DFT results

When a rearranged configuration of F-bearing a-HfO2 after F-for-O substitution (0.8 O nm⁻², 2 F per O) (lateral cell area of 1.20 nm²) is calculated with r2SCAN+rVV10 (remark: one patch of a glass that a learned potential made), the average Bader charge of added F bonded to 2 Hf, at least one of which lies more than 0.6 Å above it is -0.77 e and the average bond distance r(F–Hf) for added F located more than 0.6 Å below the topmost of its 2 bonded Hf is 2.157 Å. When the aqueous cleavage of the Si-O bond of Si(OH)3-OH by acetic acid (1 M etchant, 3 more waters treated explicitly, associative channel) is calculated with LC-ωPBE-D3(BJ)/SMD//B3LYP-D4 (remark: this method missed its lab check), the effective activation Gibbs energy at 25 °C (maximum rise above the lowest preceding minimum, reactants included) is 68.1 kJ mol⁻¹ and the log10(k_Eyring/s⁻¹) per bond at 25 °C with 1 mol/L etchant is 0.9.